Calculated properties

Compound & Symmetry & Functional & Remark & Result \\
\hline
AgLa2Ni3Sn4 & #115 & r2SCAN & - & C11 157 GPa; C12 49.3 GPa; C13 78.2 GPa; C33 136 GPa; C44 32.5 GPa; C66 37.5 GPa \\
Co2Mg3Sm4 & #10 & r2SCAN & - & C46 -4.2 GPa \\
C6H5K2NaO7 & P-1 & r²SCAN+rVV10 & - & C11 65.3 GPa; C12 27.1 GPa; C13 12.5 GPa; C22 71.4 GPa; C23 23.4 GPa; C33 39.4 GPa \\
Zn8Ga & I4/mmm & r2SCAN & elastically unstable & C11 93.3 GPa; C12 106 GPa; C13 56.7 GPa; C33 142 GPa; C44 -4.8 GPa; C66 45.3 GPa \\
Bi3Ca9N2 & #164 & r²SCAN+rVV10 & - & C11 98.2 GPa; C12 23.5 GPa; C13 17.6 GPa; C33 102 GPa; C44 29.8 GPa; C14 -8.9 GPa \\
RuSc2Sn & #123 & r2SCAN & - & C11 206 GPa; C12 36.7 GPa; C13 75.9 GPa; C33 91.2 GPa; C44 40.0 GPa; C66 28.2 GPa \\
NiSbTi2 & #11 & r2SCAN & - & C44 90.1 GPa; C55 50.8 GPa; C66 74.2 GPa; C15 -24.6 GPa; C25 13.0 GPa; C35 -15.1 GPa \\
Al2B2CaO7 & #155 & r2SCAN & - & C11 202 GPa; C12 66.5 GPa; C13 54.9 GPa; C33 160 GPa; C44 14.4 GPa; C14 10.3 GPa \\
Cr5NiS8 & #10 & r2SCAN & - & C46 -9.8 GPa \\
CsS6Sb & #14 & r²SCAN+rVV10 & - & C11 27.3 GPa; C12 7.6 GPa; C13 10.6 GPa; C22 23.0 GPa; C23 11.5 GPa; C33 32.1 GPa \\
AgRhGeS4 & Imma & r2SCAN & - & C44 54.4 GPa; C55 51.2 GPa; C66 27.3 GPa \\
Ti6N5 & C2/m & r2SCAN & - & C44 162 GPa; C55 177 GPa; C66 156 GPa; C15 -13.4 GPa; C25 12.7 GPa; C35 1.9 GPa \\
InPt2Sr & #166 & r2SCAN & - & C11 152 GPa; C12 76.1 GPa; C13 23.8 GPa; C33 84.6 GPa; C44 18.7 GPa; C14 -0.1 GPa \\
Cr2O7Y2 & #88 & r²SCAN+U & - & C11 335 GPa; C12 157 GPa; C13 134 GPa; C33 358 GPa; C44 91.2 GPa; C66 117 GPa \\
In4IrPtSr2 & #38 & r2SCAN & - & C44 28.8 GPa; C55 30.1 GPa; C66 57.0 GPa \\
CuF8H2K2 & #14 & r2SCAN & - & C44 11.0 GPa; C55 12.9 GPa; C66 15.9 GPa; C15 1.9 GPa; C25 4.3 GPa; C35 -4.6 GPa \\
rhombohedral LaOF & R-3m & r2SCAN & - & C11 192 GPa; C12 86.3 GPa; C13 83.5 GPa; C33 181 GPa; C44 56.8 GPa; C14 8.0 GPa \\
MgCdO2 & Cm & r2SCAN & - & C46 13.9 GPa \\
AgO8S2Ti & #12 & r²SCAN+U & - & C44 26.5 GPa; C55 11.9 GPa; C66 25.5 GPa; C15 18.7 GPa; C25 18.7 GPa; C35 11.0 GPa \\
CoSiZr & #129 & r2SCAN & - & C11 244 GPa; C12 113 GPa; C13 84.8 GPa; C33 292 GPa; C44 108 GPa; C66 169 GPa \\
Bi2S3Sn2Te2 & #164 & r²SCAN+rVV10 & - & C11 85.6 GPa; C12 23.0 GPa; C13 22.8 GPa; C33 43.0 GPa; C44 20.2 GPa; C14 -9.5 GPa \\
NiPdY2 & #26 & r2SCAN & - & C44 28.5 GPa; C55 31.0 GPa; C66 37.7 GPa \\
Pt2Sn3Sr2 & #12 & r2SCAN & - & C11 91.4 GPa; C12 48.6 GPa; C13 39.7 GPa; C22 117 GPa; C23 60.6 GPa; C33 88.3 GPa \\
MgCu4Al8 & I4/mmm & r2SCAN & - & C11 180 GPa; C12 80.7 GPa; C13 61.6 GPa; C33 200 GPa; C44 53.8 GPa; C66 65.0 GPa \\